Simulation summary

Task: estimate the r2SCAN meta-GGA result for Na2ZrMo3O12 [C2/c].
Answer: Zr quadrupolar coupling magnitude 15.1 MHz and highest Zr NQR frequency 4.49 MHz

Q: What does r2SCAN meta-GGA give for Hf3Zr3ZnSb2 [P-62m]?
A: The Zr quadrupolar coupling magnitude is 29.1 MHz, the highest Zr NQR frequency is 8.28 MHz, the electric field gradient V_zz at Zn is -4.69 ×10²¹ V/m², the quadrupole asymmetry parameter for zinc is 0.00, the Zn quadrupolar coupling magnitude is 13.8 MHz and the highest Zn NQR frequency is 4.15 MHz.

Task: estimate the r2SCAN meta-GGA result for CaCu4As2 [P42/mnm].
Answer: Cu quadrupolar coupling magnitude 5.56 MHz, highest Cu NQR frequency 2.78 MHz, electric field gradient V_zz at As -14.0 ×10²¹ V/m², quadrupole asymmetry parameter for arsenic 0.58, As quadrupolar coupling magnitude 105 MHz and highest As NQR frequency 55.6 MHz

Task: estimate the r2SCAN meta-GGA result for Sc2La2Si2O [I4/mmm].
Answer: O quadrupolar coupling magnitude 0.887 MHz and highest O NQR frequency 0.266 MHz

Task: estimate the r2SCAN meta-GGA result for InIrBaGe [P4/nmm].
Answer: In quadrupolar coupling magnitude 24.5 MHz, highest In NQR frequency 4.08 MHz, electric field gradient V_zz at Ge -2.18 ×10²¹ V/m², quadrupole asymmetry parameter for germanium 0.00, Ge quadrupolar coupling magnitude 10.3 MHz and highest Ge NQR frequency 1.72 MHz

Q: What does r2SCAN meta-GGA give for TaHfCN [R3m]?
A: The Ta quadrupolar coupling magnitude is 138 MHz, the highest Ta NQR frequency is 29.6 MHz, the electric field gradient V_zz at C is 0.19 ×10²¹ V/m², the quadrupole asymmetry parameter for carbon is 0.00, the electric field gradient V_zz at N is -0.49 ×10²¹ V/m² and the quadrupole asymmetry parameter for nitrogen is 0.00.

Q: What does r2SCAN meta-GGA give for alpha-quartz-type gallium arsenate [P3_121]?
A: The As quadrupolar coupling magnitude is 8.09 MHz and the highest As NQR frequency is 4.37 MHz.

Q: What does r2SCAN+U+rVV10 give for Mn(AsF6)2 [P-1]?
A: The As quadrupolar coupling magnitude is 22.9 MHz and the highest As NQR frequency is 11.5 MHz.

Q: What does r2SCAN meta-GGA give for Ni2Ca2P [C2/c]?
A: The Ni quadrupolar coupling magnitude is 20.2 MHz, the highest Ni NQR frequency is 10.8 MHz, the electric field gradient V_zz at P is -1.98 ×10²¹ V/m² and the quadrupole asymmetry parameter for phosphorus is 0.56.

Task: estimate the r2SCAN meta-GGA result for SrCaPtAu [Amm2].
Answer: Ca quadrupolar coupling magnitude 1.10 MHz and highest Ca NQR frequency 0.225 MHz

Q: What does r2SCAN meta-GGA give for Ga2Pd3Mg2 [C2/m]?
A: The Ga quadrupolar coupling magnitude is 21.6 MHz and the highest Ga NQR frequency is 10.9 MHz.

Task: estimate the r2SCAN+rVV10 result for Bi2ZnCaCs2 [Ibam].
Answer: Ca quadrupolar coupling magnitude 2.54 MHz, highest Ca NQR frequency 0.537 MHz, electric field gradient V_zz at Zn -1.21 ×10²¹ V/m², quadrupole asymmetry parameter for zinc 0.27, Zn quadrupolar coupling magnitude 3.58 MHz and highest Zn NQR frequency 1.06 MHz